- Ca4AuIn in C2/c: r²SCAN spectral width of the hyperbolic regime 0.00 eV, average imaginary part of the interband relative permittivity (800–2500 nm) 34